Relaxed structures from a DFT study of the N-terminated rock-salt TaN(111) / CsCl-type NiAl(110) junction

They can include metastable forms and reference structures, such as a clean host or a free molecule. Learned potentials proposed many of the starting structures, and made any amorphous part.

One of the parted halves (44 N and 44 Ta atoms), relaxed in r2SCAN with the first 33 atoms held:
88
Lattice="8.1626 0 0 0.2938 11.3244 0 0 0 32" pbc="T T F"
Ta 1.582 0.407 6.5
Ta 6.803 1.437 6.5
Ta 3.861 2.466 6.5
Ta 0.92 3.496 6.5
Ta 6.141 4.525 6.5
Ta 3.199 5.555 6.5
Ta 0.258 6.584 6.5
Ta 5.479 7.614 6.5
Ta 2.537 8.643 6.5
Ta 7.758 9.673 6.5
Ta 4.817 10.702 6.5
N 3.342 0.742 7.765
N 0.4 1.772 7.765
N 5.621 2.801 7.765
N 2.68 3.831 7.765
N 7.901 4.86 7.765
N 4.959 5.89 7.765
N 2.018 6.919 7.765
N 7.239 7.949 7.765
N 4.297 8.978 7.765
N 1.356 10.008 7.765
N 6.577 11.037 7.765
Ta 8.044 0.048 9.03
Ta 5.102 1.077 9.03
Ta 2.16 2.107 9.03
Ta 7.382 3.136 9.03
Ta 4.44 4.166 9.03
Ta 1.499 5.195 9.03
Ta 6.72 6.225 9.03
Ta 3.778 7.254 9.03
Ta 0.837 8.284 9.03
Ta 6.058 9.313 9.03
Ta 3.116 10.343 9.03
N 1.007 3.438 10.245
N 6.221 4.467 10.172
N 7.901 9.652 10.218
N 1.568 0.328 10.253
N 6.849 1.46 10.322
N 3.942 2.397 10.252
N 3.342 5.415 10.292
N 0.23 6.712 10.304
N 5.633 7.473 10.313
N 2.479 8.779 10.335
N 4.698 10.84 10.331
Ta 2.15 6.853 11.349
Ta 7.981 4.893 11.417
Ta 4.394 8.908 11.373
Ta 6.535 10.906 11.443
Ta 3.173 0.857 11.635
Ta 0.532 1.799 11.624
Ta 5.586 2.935 11.616
Ta 2.739 3.684 11.603
Ta 5.128 5.688 11.607
Ta 7.321 8.153 11.674
Ta 1.283 10.088 11.745
N 3.886 7.173 12.723
N 7.81 0.245 12.813
N 5.055 1.097 12.812
N 7.466 3.174 12.808
N 1.566 5.19 12.751
N 6.835 6.33 12.788
N 0.996 8.159 12.795
N 3.182 10.274 12.807
N 4.284 4.134 12.949
N 5.892 9.343 12.86
N 2.152 2.265 13.037
Ta 1.521 0.443 14.024
Ta 6.134 4.565 13.972
Ta 7.803 9.72 13.962
Ta 6.78 1.395 14.328
Ta 3.194 5.618 14.261
Ta 0.192 6.686 14.26
Ta 5.427 7.713 14.29
Ta 2.388 8.789 14.251
Ta 4.74 10.751 14.305
Ta 3.835 2.53 14.412
Ta 0.868 3.52 14.379
N 4.986 5.945 15.022
N 3.338 0.782 15.145
N 0.355 1.827 15.146
N 5.645 2.841 15.075
N 7.92 4.935 15.079
N 2.044 6.941 15.071
N 7.205 7.989 15.085
N 4.253 8.992 15.123
N 1.354 10.082 15.146
N 6.509 11.058 15.093
N 2.661 3.927 15.198

One of the parted halves (40 Al and 40 Ni atoms), relaxed in r2SCAN with the first 32 atoms held:
80
Lattice="8.1626 0 0 0.2938 11.3244 0 0 0 32" pbc="T T F"
Al 2.994 0.528 24.465
Al 7.076 0.528 24.465
Ni 0.99 1.943 24.465
Ni 5.072 1.943 24.465
Al 3.068 3.359 24.465
Al 7.149 3.359 24.465
Ni 1.064 4.775 24.465
Ni 5.145 4.775 24.465
Al 3.141 6.19 24.465
Al 7.223 6.19 24.465
Ni 1.137 7.606 24.465
Ni 5.219 7.606 24.465
Al 3.215 9.021 24.465
Al 7.296 9.021 24.465
Ni 1.211 10.437 24.465
Ni 5.292 10.437 24.465
Al 0.954 0.528 26.498
Al 5.035 0.528 26.498
Ni 3.031 1.943 26.498
Ni 7.112 1.943 26.498
Al 1.027 3.359 26.498
Al 5.108 3.359 26.498
Ni 3.105 4.775 26.498
Ni 7.186 4.775 26.498
Al 1.101 6.19 26.498
Al 5.182 6.19 26.498
Ni 3.178 7.606 26.498
Ni 7.259 7.606 26.498
Al 1.174 9.021 26.498
Al 5.255 9.021 26.498
Ni 3.251 10.437 26.498
Ni 7.333 10.437 26.498
Al 0.956 0.527 18.299
Al 5.037 0.528 18.298
Al 1.029 3.358 18.297
Al 5.11 3.359 18.296
Al 1.102 6.188 18.3
Al 5.183 6.189 18.298
Al 1.175 9.021 18.297
Al 5.257 9.02 18.297
Ni 3.033 1.942 18.476
Ni 7.114 1.944 18.475
Ni 3.108 4.774 18.475
Ni 7.188 4.774 18.476
Ni 3.178 7.606 18.474
Ni 7.261 7.604 18.474
Ni 3.253 10.436 18.475
Ni 7.335 10.436 18.473
Al 2.994 0.527 20.4
Al 7.077 0.528 20.398
Ni 0.992 1.944 20.425
Ni 5.073 1.941 20.423
Al 3.069 3.358 20.4
Al 7.149 3.359 20.399
Ni 1.063 4.773 20.423
Ni 5.145 4.774 20.422
Al 3.141 6.19 20.399
Al 7.223 6.191 20.399
Ni 1.139 7.606 20.424
Ni 5.219 7.606 20.423
Al 3.215 9.02 20.4
Al 7.297 9.02 20.398
Ni 1.211 10.435 20.423
Ni 5.292 10.436 20.423
Al 0.953 0.528 22.439
Al 5.035 0.527 22.439
Ni 3.031 1.943 22.432
Ni 7.114 1.942 22.433
Al 1.027 3.359 22.44
Al 5.109 3.359 22.439
Ni 3.103 4.774 22.433
Ni 7.185 4.775 22.431
Al 1.1 6.19 22.439
Al 5.182 6.19 22.439
Ni 3.177 7.604 22.432
Ni 7.259 7.605 22.433
Al 1.174 9.021 22.44
Al 5.254 9.021 22.439
Ni 3.251 10.437 22.434
Ni 7.332 10.434 22.43

The stack (38 Al, 44 N, 38 Ni and 44 Ta atoms), relaxed in r2SCAN under constraints:
164
Lattice="8.1626 0 0 0.2938 11.3244 0 0 0 32" pbc="T T F"
Ta 1.582 0.407 6.5
Ta 6.803 1.437 6.5
Ta 3.861 2.466 6.5
Ta 0.92 3.496 6.5
Ta 6.141 4.525 6.5
Ta 3.199 5.555 6.5
Ta 0.258 6.584 6.5
Ta 5.479 7.614 6.5
Ta 2.537 8.643 6.5
Ta 7.758 9.673 6.5
Ta 4.817 10.702 6.5
N 3.342 0.742 7.765
N 0.4 1.772 7.765
N 5.621 2.801 7.765
N 2.68 3.831 7.765
N 7.901 4.86 7.765
N 4.959 5.89 7.765
N 2.018 6.919 7.765
N 7.239 7.949 7.765
N 4.297 8.978 7.765
N 1.356 10.008 7.765
N 6.577 11.037 7.765
Ta 8.044 0.048 9.03
Ta 5.102 1.077 9.03
Ta 2.16 2.107 9.03
Ta 7.382 3.136 9.03
Ta 4.44 4.166 9.03
Ta 1.499 5.195 9.03
Ta 6.72 6.225 9.03
Ta 3.778 7.254 9.03
Ta 0.837 8.284 9.03
Ta 6.058 9.313 9.03
Ta 3.116 10.343 9.03
N 1.641 0.383 10.296
N 6.862 1.413 10.296
N 3.921 2.442 10.296
N 0.979 3.472 10.296
N 6.2 4.501 10.296
N 3.259 5.531 10.296
N 0.317 6.56 10.296
N 5.538 7.59 10.296
N 2.597 8.619 10.296
N 7.818 9.649 10.296
N 4.876 10.678 10.296
Ta 3.401 0.718 11.561
Ta 0.46 1.748 11.561
Ta 5.681 2.777 11.561
Ta 2.739 3.807 11.561
Ta 7.961 4.836 11.561
Ta 5.019 5.866 11.561
Ta 2.077 6.895 11.561
Ta 7.299 7.925 11.561
Ta 4.357 8.954 11.561
Ta 1.416 9.984 11.561
Ta 6.637 11.013 11.561
N 8.103 0.024 12.826
N 5.162 1.053 12.826
N 2.22 2.083 12.826
N 7.441 3.112 12.826
N 4.5 4.142 12.826
N 1.558 5.171 12.826
N 6.779 6.201 12.826
N 3.838 7.23 12.826
N 0.896 8.26 12.826
N 6.117 9.289 12.826
N 3.176 10.319 12.826
Ta 3.939 2.44 14.023
Ta 6.273 4.493 13.98
Ta 7.879 9.641 13.968
Ta 4.925 10.686 13.958
Ta 1.75 0.323 14.06
Ta 3.212 5.526 14.15
Ta 0.397 6.484 14.134
Ta 2.611 8.572 14.083
Ta 1.253 3.496 14.178
Ta 6.858 1.477 14.432
Ta 5.534 7.501 14.555
N 6.675 10.975 15.044
N 0.581 1.659 15.125
N 7.38 7.907 15.078
N 3.487 0.715 15.174
N 5.647 2.893 15.211
N 8.006 4.748 15.155
N 2.101 6.911 15.243
N 4.326 9.052 15.165
N 1.442 9.958 15.176
N 5.062 5.692 15.328
N 2.977 3.803 15.401
Al 4.476 4.235 16.668
Ni 1.061 6.916 16.836
Al 4.197 1.016 16.892
Al 0.2 4.41 16.949
Ni 7.017 8.235 16.897
Al 4.826 9.303 16.95
Al 0.761 9.671 16.902
Ni 6.72 11.096 16.945
Al 0.244 1.326 16.957
Ni 6.248 2.491 16.979
Ni 2.233 2.929 16.958
Ni 4.965 6.701 16.975
Ni 4.342 2.654 18.725
Al 2.613 6.871 18.66
Al 2.318 1.224 18.843
Ni 0.329 2.778 18.79
Al 6.624 6.811 18.766
Ni 4.679 10.997 18.801
Ni 0.62 11.075 18.81
Al 6.422 1.185 18.93
Al 6.443 4.031 18.866
Al 2.427 4.113 18.924
Ni 0.579 8.237 18.881
Al 6.73 9.648 18.895
Al 2.648 9.679 18.89
Ni 4.49 5.42 18.969
Ni 0.472 5.541 18.96
Ni 4.618 8.186 18.982
Al 0.337 1.212 20.866
Al 4.409 1.196 20.856
Ni 2.424 2.608 20.907
Ni 6.512 2.615 20.916
Al 0.409 4.038 20.912
Al 4.483 4 20.908
Ni 6.567 5.45 20.868
Ni 2.485 5.481 20.896
Al 0.481 6.882 20.938
Ni 2.552 8.246 20.873
Ni 6.636 8.255 20.892
Al 0.567 9.691 20.897
Al 4.636 9.686 20.915
Ni 2.628 11.124 20.877
Ni 6.714 11.102 20.907
Al 4.566 6.842 20.95
Al 2.377 1.198 22.931
Al 6.458 1.198 22.931
Ni 0.373 2.613 22.931
Ni 4.454 2.613 22.931
Al 2.45 4.029 22.931
Al 6.532 4.029 22.931
Ni 0.447 5.444 22.931
Ni 4.528 5.444 22.931
Al 2.524 6.86 22.931
Al 6.605 6.86 22.931
Ni 0.52 8.275 22.931
Ni 4.601 8.275 22.931
Al 2.597 9.691 22.931
Al 6.679 9.691 22.931
Ni 0.593 11.107 22.931
Ni 4.675 11.107 22.931
Al 0.336 1.198 24.963
Al 4.418 1.198 24.963
Ni 2.414 2.613 24.963
Ni 6.495 2.613 24.963
Al 0.41 4.029 24.963
Al 4.491 4.029 24.963
Ni 2.487 5.444 24.963
Ni 6.569 5.444 24.963
Al 0.483 6.86 24.963
Al 4.565 6.86 24.963
Ni 2.561 8.275 24.963
Ni 6.642 8.275 24.963
Al 0.557 9.691 24.963
Al 4.638 9.691 24.963
Ni 2.634 11.107 24.963
Ni 6.715 11.107 24.963

The stack (38 Al, 44 N, 38 Ni and 44 Ta atoms), relaxed in r2SCAN under constraints:
164
Lattice="8.1626 0 0 0.2938 11.3244 0 0 0 32" pbc="T T F"
Ta 1.582 0.407 6.5
Ta 6.803 1.437 6.5
Ta 3.861 2.466 6.5
Ta 0.92 3.496 6.5
Ta 6.141 4.525 6.5
Ta 3.199 5.555 6.5
Ta 0.258 6.584 6.5
Ta 5.479 7.614 6.5
Ta 2.537 8.643 6.5
Ta 7.758 9.673 6.5
Ta 4.817 10.702 6.5
N 3.342 0.742 7.765
N 0.4 1.772 7.765
N 5.621 2.801 7.765
N 2.68 3.831 7.765
N 7.901 4.86 7.765
N 4.959 5.89 7.765
N 2.018 6.919 7.765
N 7.239 7.949 7.765
N 4.297 8.978 7.765
N 1.356 10.008 7.765
N 6.577 11.037 7.765
Ta 8.044 0.048 9.03
Ta 5.102 1.077 9.03
Ta 2.16 2.107 9.03
Ta 7.382 3.136 9.03
Ta 4.44 4.166 9.03
Ta 1.499 5.195 9.03
Ta 6.72 6.225 9.03
Ta 3.778 7.254 9.03
Ta 0.837 8.284 9.03
Ta 6.058 9.313 9.03
Ta 3.116 10.343 9.03
N 1.641 0.383 10.296
N 6.862 1.413 10.296
N 3.921 2.442 10.296
N 0.979 3.472 10.296
N 6.2 4.501 10.296
N 3.259 5.531 10.296
N 0.317 6.56 10.296
N 5.538 7.59 10.296
N 2.597 8.619 10.296
N 7.818 9.649 10.296
N 4.876 10.678 10.296
Ta 3.401 0.718 11.561
Ta 0.46 1.748 11.561
Ta 5.681 2.777 11.561
Ta 2.739 3.807 11.561
Ta 7.961 4.836 11.561
Ta 5.019 5.866 11.561
Ta 2.077 6.895 11.561
Ta 7.299 7.925 11.561
Ta 4.357 8.954 11.561
Ta 1.416 9.984 11.561
Ta 6.637 11.013 11.561
N 8.103 0.024 12.826
N 5.162 1.053 12.826
N 2.22 2.083 12.826
N 7.441 3.112 12.826
N 4.5 4.142 12.826
N 1.558 5.171 12.826
N 6.779 6.201 12.826
N 3.838 7.23 12.826
N 0.896 8.26 12.826
N 6.117 9.289 12.826
N 3.176 10.319 12.826
Ta 3.911 2.457 13.982
Ta 0.385 6.549 14.044
Ta 7.81 9.682 14.045
Ta 4.941 10.714 13.983
Ta 1.728 0.324 14.061
Ta 6.44 4.503 14.195
Ta 3.126 5.67 14.192
Ta 2.597 8.499 14.169
Ta 6.817 1.606 14.327
Ta 0.951 3.564 14.317
Ta 5.474 7.479 14.443
N 0.573 1.643 15.149
N 7.327 7.93 15.057
N 4.347 9.072 15.11
N 6.681 11.031 15.052
N 3.453 0.734 15.169
N 5.504 2.932 15.245
N 2.851 3.825 15.243
N 1.397 9.984 15.164
N 4.993 5.673 15.261
N 8.047 5.031 15.455
N 1.956 6.928 15.454
Al 4.296 4.101 16.525
Al 0.555 6.364 16.834
Al 4.164 0.851 16.893
Al 0.137 1.311 16.944
Ni 6.094 2.306 16.932
Ni 4.855 6.589 16.916
Ni 6.938 8.127 16.887
Al 4.716 9.195 16.947
Al 0.74 9.597 16.89
Ni 8.213 3.933 16.975
Ni 2.572 7.85 17.043
Ni 6.65 10.933 16.956
Ni 4.259 2.456 18.723
Al 2.25 3.784 18.722
Al 6.438 3.818 18.785
Ni 4.371 5.102 18.84
Al 6.485 6.614 18.755
Ni 0.489 7.976 18.777
Ni 4.608 10.845 18.822
Ni 0.531 10.977 18.791
Al 2.267 0.98 18.876
Al 6.326 1.001 18.925
Al 2.464 6.533 18.935
Ni 4.445 7.936 18.929
Al 6.647 9.446 18.887
Al 2.548 9.475 18.87
Ni 0.261 2.451 18.967
Ni 0.351 5.234 18.997
Ni 6.477 5.211 20.837
Al 0.254 0.964 20.908
Al 4.328 0.975 20.869
Ni 2.345 2.398 20.873
Ni 6.421 2.4 20.909
Al 4.409 3.775 20.876
Ni 2.395 5.165 20.905
Al 0.394 6.648 20.914
Al 4.474 6.588 20.912
Ni 2.466 8.037 20.906
Ni 6.537 8.02 20.876
Al 4.554 9.448 20.889
Al 0.477 9.458 20.858
Ni 2.553 10.877 20.885
Ni 6.625 10.868 20.895
Al 0.319 3.798 20.953
Al 2.3 0.96 22.924
Al 6.382 0.96 22.924
Ni 0.297 2.375 22.924
Ni 4.378 2.375 22.924
Al 2.374 3.791 22.924
Al 6.455 3.791 22.924
Ni 0.37 5.207 22.924
Ni 4.451 5.207 22.924
Al 2.447 6.622 22.924
Al 6.529 6.622 22.924
Ni 0.443 8.038 22.924
Ni 4.525 8.038 22.924
Al 2.521 9.453 22.924
Al 6.602 9.453 22.924
Ni 0.517 10.869 22.924
Ni 4.598 10.869 22.924
Al 0.26 0.96 24.957
Al 4.341 0.96 24.957
Ni 2.337 2.375 24.957
Ni 6.419 2.375 24.957
Al 0.333 3.791 24.957
Al 4.415 3.791 24.957
Ni 2.411 5.207 24.957
Ni 6.492 5.207 24.957
Al 0.407 6.622 24.957
Al 4.488 6.622 24.957
Ni 2.484 8.038 24.957
Ni 6.565 8.038 24.957
Al 0.48 9.453 24.957
Al 4.561 9.453 24.957
Ni 2.558 10.869 24.957
Ni 6.639 10.869 24.957

The stack (38 Al, 44 N, 38 Ni and 44 Ta atoms), relaxed in r2SCAN under constraints:
164
Lattice="8.1626 0 0 0.2938 11.3244 0 0 0 32" pbc="T T F"
Ta 1.582 0.407 6.5
Ta 6.803 1.437 6.5
Ta 3.861 2.466 6.5
Ta 0.92 3.496 6.5
Ta 6.141 4.525 6.5
Ta 3.199 5.555 6.5
Ta 0.258 6.584 6.5
Ta 5.479 7.614 6.5
Ta 2.537 8.643 6.5
Ta 7.758 9.673 6.5
Ta 4.817 10.702 6.5
N 3.342 0.742 7.765
N 0.4 1.772 7.765
N 5.621 2.801 7.765
N 2.68 3.831 7.765
N 7.901 4.86 7.765
N 4.959 5.89 7.765
N 2.018 6.919 7.765
N 7.239 7.949 7.765
N 4.297 8.978 7.765
N 1.356 10.008 7.765
N 6.577 11.037 7.765
Ta 8.044 0.048 9.03
Ta 5.102 1.077 9.03
Ta 2.16 2.107 9.03
Ta 7.382 3.136 9.03
Ta 4.44 4.166 9.03
Ta 1.499 5.195 9.03
Ta 6.72 6.225 9.03
Ta 3.778 7.254 9.03
Ta 0.837 8.284 9.03
Ta 6.058 9.313 9.03
Ta 3.116 10.343 9.03
N 1.641 0.383 10.296
N 6.862 1.413 10.296
N 3.921 2.442 10.296
N 0.979 3.472 10.296
N 6.2 4.501 10.296
N 3.259 5.531 10.296
N 0.317 6.56 10.296
N 5.538 7.59 10.296
N 2.597 8.619 10.296
N 7.818 9.649 10.296
N 4.876 10.678 10.296
Ta 3.401 0.718 11.561
Ta 0.46 1.748 11.561
Ta 5.681 2.777 11.561
Ta 2.739 3.807 11.561
Ta 7.961 4.836 11.561
Ta 5.019 5.866 11.561
Ta 2.077 6.895 11.561
Ta 7.299 7.925 11.561
Ta 4.357 8.954 11.561
Ta 1.416 9.984 11.561
Ta 6.637 11.013 11.561
N 8.103 0.024 12.826
N 5.162 1.053 12.826
N 2.22 2.083 12.826
N 7.441 3.112 12.826
N 4.5 4.142 12.826
N 1.558 5.171 12.826
N 6.779 6.201 12.826
N 3.838 7.23 12.826
N 0.896 8.26 12.826
N 6.117 9.289 12.826
N 3.176 10.319 12.826
Ta 6.915 1.399 13.996
Ta 3.966 2.442 13.955
Ta 1.089 3.405 14.049
Ta 3.286 5.525 13.982
Ta 5.657 7.6 14.028
Ta 7.875 9.578 13.988
Ta 1.661 0.315 14.109
Ta 2.539 8.643 14.157
Ta 0.513 6.649 14.288
Ta 6.194 4.555 14.417
Ta 4.863 10.583 14.53
N 5.715 2.734 15.05
N 8.084 4.748 15.1
N 6.717 10.98 15.063
N 3.373 0.816 15.179
N 0.492 1.724 15.179
N 2.824 3.802 15.155
N 4.96 5.98 15.175
N 7.353 7.947 15.21
N 4.383 8.78 15.341
N 1.352 9.993 15.297
N 2.301 6.868 15.376
Al 3.838 7.322 16.646
Al 8.386 9.759 16.843
Ni 6.129 0.015 16.891
Al 3.924 1.099 16.949
Al 7.991 1.557 16.915
Ni 5.807 2.889 16.945
Al 3.536 4.123 16.869
Ni 5.546 5.53 16.912
Ni 7.693 7.311 16.928
Al 7.775 4.567 16.959
Ni 1.68 6.001 17.006
Ni 4.357 9.811 16.979
Ni 3.817 5.758 18.741
Ni 3.817 2.791 18.793
Ni 7.913 2.923 18.822
Al 6.007 7.116 18.753
Al 6.077 9.902 18.773
Al 2.13 9.963 18.834
Ni 8.249 11.292 18.752
Al 5.901 1.425 18.887
Al 1.793 1.452 18.877
Al 1.787 4.304 18.867
Al 5.866 4.306 18.927
Ni 8.049 5.823 18.932
Al 1.902 7.22 18.925
Ni 3.996 8.475 18.96
Ni 8.132 8.598 18.956
Ni 4.11 11.304 18.986
Ni 6.054 8.528 20.84
Ni 1.742 0.04 20.899
Ni 5.823 0.026 20.894
Al 3.828 1.462 20.913
Al 7.911 1.456 20.874
Ni 1.824 2.878 20.888
Ni 5.906 2.87 20.9
Al 3.892 4.292 20.864
Al 7.981 4.298 20.897
Ni 1.911 5.707 20.911
Ni 6.005 5.727 20.903
Al 3.982 7.091 20.906
Al 8.06 7.141 20.944
Ni 1.979 8.561 20.929
Al 4.058 9.933 20.949
Al 8.13 9.978 20.91
Ni 3.795 0.045 22.934
Ni 7.876 0.045 22.934
Al 1.791 1.461 22.934
Al 5.872 1.461 22.934
Ni 3.868 2.876 22.934
Ni 7.949 2.876 22.934
Al 1.864 4.292 22.934
Al 5.945 4.292 22.934
Ni 3.941 5.707 22.934
Ni 8.023 5.707 22.934
Al 1.937 7.123 22.934
Al 6.019 7.123 22.934
Ni 4.015 8.539 22.934
Ni 8.096 8.539 22.934
Al 2.011 9.954 22.934
Al 6.092 9.954 22.934
Ni 1.754 0.045 24.966
Ni 5.835 0.045 24.966
Al 3.831 1.461 24.966
Al 7.913 1.461 24.966
Ni 1.827 2.876 24.966
Ni 5.909 2.876 24.966
Al 3.905 4.292 24.966
Al 7.986 4.292 24.966
Ni 1.901 5.707 24.966
Ni 5.982 5.707 24.966
Al 3.978 7.123 24.966
Al 8.059 7.123 24.966
Ni 1.974 8.539 24.966
Ni 6.056 8.539 24.966
Al 4.052 9.954 24.966
Al 8.133 9.954 24.966

The stack (38 Al, 44 N, 38 Ni and 44 Ta atoms), relaxed in r2SCAN under constraints:
164
Lattice="8.1626 0 0 0.2938 11.3244 0 0 0 32" pbc="T T F"
Ta 1.582 0.407 6.5
Ta 6.803 1.437 6.5
Ta 3.861 2.466 6.5
Ta 0.92 3.496 6.5
Ta 6.141 4.525 6.5
Ta 3.199 5.555 6.5
Ta 0.258 6.584 6.5
Ta 5.479 7.614 6.5
Ta 2.537 8.643 6.5
Ta 7.758 9.673 6.5
Ta 4.817 10.702 6.5
N 3.342 0.742 7.765
N 0.4 1.772 7.765
N 5.621 2.801 7.765
N 2.68 3.831 7.765
N 7.901 4.86 7.765
N 4.959 5.89 7.765
N 2.018 6.919 7.765
N 7.239 7.949 7.765
N 4.297 8.978 7.765
N 1.356 10.008 7.765
N 6.577 11.037 7.765
Ta 8.044 0.048 9.03
Ta 5.102 1.077 9.03
Ta 2.16 2.107 9.03
Ta 7.382 3.136 9.03
Ta 4.44 4.166 9.03
Ta 1.499 5.195 9.03
Ta 6.72 6.225 9.03
Ta 3.778 7.254 9.03
Ta 0.837 8.284 9.03
Ta 6.058 9.313 9.03
Ta 3.116 10.343 9.03
N 1.641 0.383 10.296
N 6.862 1.413 10.296
N 3.921 2.442 10.296
N 0.979 3.472 10.296
N 6.2 4.501 10.296
N 3.259 5.531 10.296
N 0.317 6.56 10.296
N 5.538 7.59 10.296
N 2.597 8.619 10.296
N 7.818 9.649 10.296
N 4.876 10.678 10.296
Ta 3.401 0.718 11.561
Ta 0.46 1.748 11.561
Ta 5.681 2.777 11.561
Ta 2.739 3.807 11.561
Ta 7.961 4.836 11.561
Ta 5.019 5.866 11.561
Ta 2.077 6.895 11.561
Ta 7.299 7.925 11.561
Ta 4.357 8.954 11.561
Ta 1.416 9.984 11.561
Ta 6.637 11.013 11.561
N 8.103 0.024 12.826
N 5.162 1.053 12.826
N 2.22 2.083 12.826
N 7.441 3.112 12.826
N 4.5 4.142 12.826
N 1.558 5.171 12.826
N 6.779 6.201 12.826
N 3.838 7.23 12.826
N 0.896 8.26 12.826
N 6.117 9.289 12.826
N 3.176 10.319 12.826
Ta 6.928 1.401 13.987
Ta 0.39 6.556 13.982
Ta 5.584 7.603 13.972
Ta 4.884 10.666 14.046
Ta 3.898 2.391 14.135
Ta 1.074 3.401 14.147
Ta 3.264 5.508 14.068
Ta 2.692 8.567 14.072
Ta 1.907 0.408 14.187
Ta 7.764 9.712 14.37
Ta 6.218 4.406 14.596
N 2.79 3.818 15.091
N 8.068 4.81 15.116
N 4.993 5.949 15.129
N 7.336 7.881 15.057
N 1.469 9.92 15.07
N 0.52 1.715 15.189
N 2.132 6.839 15.247
N 4.42 8.915 15.244
N 6.606 11.124 15.226
N 5.718 2.593 15.327
N 3.628 0.708 15.418
Al 5.1 1.141 16.695
Ni 7.524 5.119 16.912
Al 5.337 6.217 16.946
Al 1.278 6.484 16.927
Ni 3.202 7.997 16.866
Al 5.224 9.34 16.937
Al 1.195 9.535 16.915
Al 0.758 1.237 16.973
Ni 5.534 3.588 16.97
Ni 7.347 7.997 16.952
Ni 7.216 10.759 17.006
Ni 3.143 11.158 16.959
Al 3.086 3.745 18.676
Al 7.176 3.7 18.793
Ni 5.221 7.859 18.778
Ni 1.204 7.985 18.808
Al 3.222 9.457 18.833
Ni 5.247 10.933 18.761
Ni 1.193 10.958 18.803
Al 2.977 1.01 18.923
Al 7.023 0.953 18.89
Ni 1.108 5.1 18.904
Al 3.185 6.526 18.86
Al 7.278 6.54 18.892
Al 7.291 9.391 18.931
Ni 5.021 2.337 18.971
Ni 1.004 2.392 19.006
Ni 5.151 5.034 18.962
Al 0.955 0.91 20.93
Al 5.033 0.901 20.919
Ni 7.119 2.342 20.894
Ni 3.029 2.36 20.918
Ni 3.095 5.138 20.878
Ni 7.19 5.151 20.898
Al 1.117 6.584 20.893
Al 5.182 6.567 20.902
Ni 3.18 8.003 20.868
Ni 7.258 7.986 20.925
Al 1.187 9.418 20.872
Al 5.253 9.403 20.851
Ni 3.267 10.82 20.906
Ni 7.339 10.818 20.915
Al 5.11 3.734 20.96
Al 1.029 3.767 20.954
Al 2.999 0.915 22.936
Al 7.08 0.915 22.936
Ni 0.995 2.331 22.936
Ni 5.076 2.331 22.936
Al 3.072 3.746 22.936
Al 7.154 3.746 22.936
Ni 1.068 5.162 22.936
Ni 5.15 5.162 22.936
Al 3.146 6.577 22.936
Al 7.227 6.577 22.936
Ni 1.142 7.993 22.936
Ni 5.223 7.993 22.936
Al 3.219 9.409 22.936
Al 7.3 9.409 22.936
Ni 1.215 10.824 22.936
Ni 5.297 10.824 22.936
Al 0.958 0.915 24.969
Al 5.04 0.915 24.969
Ni 3.036 2.331 24.969
Ni 7.117 2.331 24.969
Al 1.032 3.746 24.969
Al 5.113 3.746 24.969
Ni 3.109 5.162 24.969
Ni 7.19 5.162 24.969
Al 1.105 6.577 24.969
Al 5.186 6.577 24.969
Ni 3.182 7.993 24.969
Ni 7.264 7.993 24.969
Al 1.179 9.409 24.969
Al 5.26 9.409 24.969
Ni 3.256 10.824 24.969
Ni 7.337 10.824 24.969
